{"formula": "monoclinic CsRb₂NbSe₃Te", "sg": "Cm", "case": "+2% uniaxial deformation along [010]", "xc": "HSE06", "d_max from Rb to its first coordination shell [Å]": 3.778}
{"formula": "monoclinic CsRbAu₂Te₂Se₄", "sg": "C2", "case": "+1% uniaxial deformation along [100]", "xc": "r2SCAN", "d_max from Rb to its first coordination shell [Å]": 3.985, "mean ε_trans [%]": -0.322}
{"formula": "monoclinic RbNaMgO₂", "sg": "C2/c", "case": "biaxially strained by +1.5% in the (001) plane", "xc": "r2SCAN", "d_max from Rb to its first coordination shell [Å]": 3.256, "out-of-plane strain normal to (001) [%]": -1.037}
{"formula": "orthorhombic RbKPdBr₄", "sg": "Pmmm", "xc": "r2SCAN", "d_max from Rb to its first coordination shell [Å]": 3.512}